DFT results

the Bethe-Salpeter equation for an X-ray absorption spectrum (on r2SCAN's bands) gives low-temperature monoclinic bismuth phosphate (remark: at one of O's 4 sites) an O K-edge XANES first-peak cross section (BSE) of 1.82 Mb. r2SCAN+rVV10 gives the (001) surface of Ag2Se (Pnma) (remark: perhaps lowered by a distortion) a surface energy γ of 0.58 J m-2. r2SCAN gives AuNb2Ta (#131) a rigidity modulus of 73 GPa and a Young's modulus E of 196 GPa. a fit to the RPA's screening (on r2SCAN's bands) gives cubic pyrochlore cadmium pyroniobate an inverse range of the dielectric screening of 1.38 Å⁻¹. Boltzmann equation in r2SCAN gives BeZnSi2N4 (#82) a κL,max/κL,min at 300 K (r2SCAN, BTE) of 1.25, a lowest directional κL at 300 K (r2SCAN, phonon BTE) of 48.90 W/m·K, a mean relative phonon linewidth at 300 K (r2SCAN) of 0.4 % and a κl,avg (300 K, phonon BTE, r2SCAN) of 53.00 W/m·K. HSE06 gives ordered CdTe0.75Se0.25 (#25) (temperature: 300) a κL along the highest-κL direction (BTE, HSE06, 300 K) of 5.16 W/m·K, an orientation-averaged phonon thermal conductivity at 300 K excluding phonon-isotope scattering (BTE with the HSE06 hybrid functional) of 5.09 W/m·K, a relative weight of the four-phonon channel in the scattering of phonons that carry heat, from HSE06-based Boltzmann transport at 300 K of 20.7 %, a phonon mean free path at 50% cumulative lattice thermal conductivity at 300 K (BTE, HSE06) of 232.2 nm, a lattice thermal conductivity along the a axis at 300 K from the Boltzmann transport equation with HSE06 of 5.05 W/m·K and a HSE06-BTE κl ∥ b at 300 K of 4.91 W/m·K. r2SCAN predicts that In3Te2 (#166) has a spin polarization P of the electric current (P < 0 for minority spin) of 0.00 %, a smallest unscreened plasma frequency for any polarisation direction of 0.70 eV, a maximum plasma frequency over all directions of 2.56 eV, a resistivity × mean free path (ρλ) of 55.7 10⁻¹⁶ Ω m², a resistivity–mean free path product along the most favorable axis of 38.8 10⁻¹⁶ Ω m² and a ρλ along the worst axis of 435.5 10⁻¹⁶ Ω m². r2SCAN predicts that hexagonal MnNiGa (P63/mmc) has a maximum local moment m_max of 3.75 μ_B, a Js of 1.19 T, an absolute spin polarisation at the Fermi level of 3 % and a lowest energy among non-FM spin configurations, referenced to FM of 77 meV per magnetic atom. r2SCAN+rVV10 gives Sn2MgO5 (#63) a magnetic moment of 0.00 μB/atom. r2SCAN+rVV10 predicts that ordered Mg0.5Hg0.25Zn0.25Te (#121) has a rigidity modulus of 15 GPa and a Young's modulus E of 41 GPa. Ziman's formula (on r2SCAN's electron-phonon coupling, with PBEsol's spin-orbit correction) predicts that Al7Pd2Th3 (#166) has a phonon-limited (1/ρ)(dρ/dT) at T = 300 K of 0.366 % per K. r2SCAN, static, by perturbation theory predicts that wurtzite AlN (P63mc) has a max. static d_eff (all polarizations parallel) of 3.66 pm/V and a static powder d_eff of 1.565 pm/V. B3LYP predicts that Ag2CdSiTeS3 (Cm) has an ε(0) of 10.1. r2SCAN predicts that Cr2LaSi2C (#123) has a magnetic moment of 0.00 μB/atom. r2SCAN predicts that the (210) surface of Y3GaN (Pm-3m) has a surface energy γ of 1.46 J m-2. HSE06 gives Cu2Ga2Te3Se (C2) an ω_max(Γ) in HSE06 without LO-TO splitting of 227 cm⁻¹, a maximum IR mode intensity calculated with HSE06 of 315 km/mol per formula unit, a summed intensity of all IR-active modes per unit volume with the HSE06 hybrid functional of 4.97 km/mol per Å³, a strongest IR line intensity normalized to the sum of all IR intensities, calculated with HSE06 of 30 % and a wavenumber of the most intense infrared band calculated with HSE06 of 223 cm⁻¹.